First-principles data

- Zn2MgN2(11-20) slab (P-3m1, #164), film thickness 8.3 Å: r²SCAN ionization energy 4.8 eV
- Al2Co (P4/mmm, #123), tin substitutional on aluminum, 1 in every 16 substituted: HSEsol near-Fermi-level density of states (DOS, window half-width ≈ 0.4 eV) 0.328 states/eV per atom
- Ti2CaSrO6 (I-42m, #121), neutral titanium vacancy defect, simulation box of 40 atoms: r²SCAN total magnetic moment per cell 4 Bohr magnetons, largest atomic spin magnetic moment 0.408 Bohr magnetons
- BaPdCl4 (Pbcn): HSE06 calculated highest occupied to lowest unoccupied eigenvalue gap 3.104 eV
- PdMg2(100) slab (I4/mcm, #140), film thickness 12.6 Å: HSE06 work function 3.3 eV
- RuTaTi4 (C2/m, #12): TM near-Fermi-level density of states (DOS, window half-width ≈ 0.2 eV) 1.144 states/eV per atom
- In2F3(010) slab (C2/m, #12), film thickness 8.6 Å: HSE06 average distance from each atom to its closest neighbor 2.173 Å, film thickness (nucleus to nucleus) 7.519 Å, smallest interatomic separation 2.081 Å
- Ca2HFBr2 (P-4m2, #115): r²SCAN+D3(BJ) cell length a 3.844 Å, theoretical density 3.674 g cm⁻³, average distance from each atom to its closest neighbor 2.554 Å, mean nearest-neighbour (NN) distance of bromine for a coordination number of 8 3.144 Å
- Pb2SeTe (R3m), Sb substituting for Se, 1 in 7: revM11 (remark: doubtful) total magnetic moment per cell 1 Bohr magnetons
- Pt5TiP (P4/mmm, #123): r²SCAN cell volume per atom 15 Å3/atom
- Pd4MgSr2Si3 (P-4m2, #115), neutral silicon-on-palladium antisite (site 1 of 3), simulation box of 40 atoms: MS0 near-Fermi-level density of states (DOS, window half-width ≈ 0.4 eV) 0.450 states/eV per atom
- VTi2HfN4 (P4mm, #99), tin substitutional on titanium (site 1 of 2), 1 in every 8 substituted: PBEsol substitutional energy 6.6 eV